DFT results

crystal & symmetry & system & theory & remark & result \\
\hline
a-SiO$_{2}$ surface at a coverage of 4.1 Si-CH$_{3}$ nm⁻² & - & etch step (*O)3Si(CH3) + HF(g) + HF(g) → (*O)2SiF(CH3) + *OH + HF(g) (HF breaking the Si-O back bond, with a second HF as the proton's relay), initial d(Si-O) = 1.61, 1.64, 1.66 Å and d(Si-C) = 1.84 Å at the reacting Si, 1.66 Å bond broken, cell area 1.45 nm² & rev-vdW-DF2//r2SCAN+rVV10 & not checked against measurements; a better way to the gas may need less; may include the release of crowding strain; one patch of a glass that a learned potential made; one site of one small amorphous model & desorption energy E$_{des}$ of the volatile product 0.33 eV \\
loss of F⁻ from WF$_{5}$(OH) on gas-phase electron attachment to leave neutral WF$_{4}$(OH) & - & - & PBE0-D3(BJ)//ωB97X-D3(BJ) & not checked against measurements & E$_{th}$ (thermochemical, 0 K) 1.49 eV \\
SrAg$_{4}$Sb$_{2}$ & R-3m, No. 166 & DFT-r2SCAN optimised crystal structure & HSE06 + Boltzmann transport with a constant mean free path & the same calculation in r2SCAN missed its lab check; the mean Hall coefficient's sign depends on the scattering that is assumed & ordinary low-field Hall coefficient R$_{H}$ for B ∥ a at 295 K (negative for electrons) -50.0 ×10⁻¹⁰ m³/C; low-field ordinary Hall coefficient R$_{H}$ at 295 K for B ∥ c 49.7 ×10⁻¹⁰ m³/C; orientation-averaged normal Hall coefficient at 295 K (low field, negative for n-type conduction) -16.8 ×10⁻¹⁰ m³/C \\
cyclo[CH(SiCl)CHCHCHCH]* -> (Cp)* + SiCl* on Si-terminated Mo$_{3}$Si(110) & - & - & r2SCAN+rVV10//rev-vdW-DF2 & the same calculation in rev-vdW-DF2 missed its lab check; the barrier may be far too high, as the path may not begin at the reactant's lowest pose & activation energy (E$_{a}$) relative to the adsorbed reactant state 0.81 eV \\
clean monoclinic HfO$_{2}$(-111) surface & - & one impact of a neutral 25 eV Ne atom, incident along the normal, aimed at a point 0.1 Å from the highest Hf atom, on a line that passes 1.69 Å from O at the top and 0.10 Å from Hf 0.9 Å below the top, slab at 0 K, at the moment of the greatest force on the projectile & r2SCAN+rVV10 on r2SCAN geometries & not checked against measurements; one trajectory, not a mean & P.E. w.r.t. the resting slab and a non-interacting projectile 22.18 eV \\
TiN(001)/m-HfO$_{2}$(010)/TiN(001) stack & - & Ti atom (bonded to 5 N at 2.02 to 2.20 Å and 1 F at 2.17 Å; bonded to the added F; in the electrode's outer plane) at F on O's site (2.1 Å into the monoclinic HfO2(010) from the electrode's outer plane) in a stack & r²SCAN & one small model of the interface; the stack has a lower, rebuilt form; includes a wider rearrangement of the stack; atoms move off their sites & net atomic charge of Ti from Bader analysis of the ground state 1.84 e \\
amorphous InGaZnO_x (In/Ga/Zn molar ratio 1/3/2) & - & In atom (with a share of the trapped electrons; neighbours O at 2.14, 2.20 and 2.23 Å; nearest metal Ga at 2.60 Å; 2.33 Å from the defect) at an O vacancy holding one H (charge -1; as H on metal; the missing O was bonded to 1 In, 1 Ga and 1 Zn; nearest metals Zn at 1.8 Å, In at 2.3 Å, Ga at 2.8 Å, Zn at 3.2 Å and Ga at 3.5 Å) & r²SCAN & not checked against measurements; a learned potential made the glass; metals trap two of the electrons, and in HSE06 such forms are almost never as stable as charge +1; includes a lasting rearrangement of the glass; without the cell's charged background, about 0.2 eV higher per unit of positive charge; with the core hole its sign may differ & In 1s binding energy shift without final-state effects, relative to the In average in the defect-free film 0.31 eV; In 1s binding energy shift without final-state effects, relative to the same atom in the absence of the defect -0.03 eV \\
an isolated pair of neutral Sb and Pt atoms & - & lowest electronic state found, relative to the separate atoms & scalar-relativistic Hartree-Fock & not checked against measurements; lacks spin-orbit coupling, which matters here & pair potential V(r) at r = 1.2 Å 138.2 eV; pair potential V(r) at r = 1.3 Å 89.33 eV; pair potential V(r) at r = 1.4 Å 57.60 eV; pair potential V(r) at r = 1.5 Å 36.92 eV; pair potential V(r) at r = 1.6 Å 23.31 eV; pair potential V(r) at r = 1.8 Å 8.575 eV \\
surface decomposition of SiClF$_{3}$* to SiF$_{3}$* + Cl* on the Si termination of CoSi$_{2}$(111) & - & - & r2SCAN+rVV10//rev-vdW-DF2 & not checked against measurements & reaction energy with each species adsorbed separately -0.97 eV \\
O2 adsorbed on Co/Si-terminated CoSi(100) & - & - & r2SCAN+rVV10//rev-vdW-DF2 & the same calculation in rev-vdW-DF2 missed its lab check; some starts fell apart, so it may be short-lived; the slab's lower magnetic state isn't used & adsorbate binding energy (negative = attractive) -2.28 eV; formation energy with H$_{2}$O(g) and H$_{2}$(g) as reference states 2.69 eV \\
amorphous In-Zn oxide (In:Zn = 1:3) & - & Zn atom (bonded to 3 O; to 4 O without the defect; 2.33 Å from the defect) at an O vacancy holding one H (charge +1; as H on metal; the missing O was bonded to 1 In and 3 Zn; nearest metals Zn at 1.9 Å, In at 2.1 Å, Zn at 2.3 Å, Zn at 2.8 Å and Zn at 3.2 Å) & HSE06 on r2SCAN geometries & such values missed their lab check; a learned potential made the glass & C_Q(⁶⁷Zn) 52.9 MHz \\
hcp Ru (11-21)[1-100] symmetrical tilt grain boundary containing B & - & interstitial solute, N/A = 1.19 nm⁻² & LAK + Landauer transport & the same calculation in r2SCAN missed its lab check on pure metals' clean boundaries; may not be converged & impurity-induced excess boundary resistance (resistance × area) 0.079 fΩ m²; areal resistance 0.477 fΩ m²; average probability of electron reflection 42.8 %; G/A (Landauer) 0.8973 ×10¹⁵ S/m² \\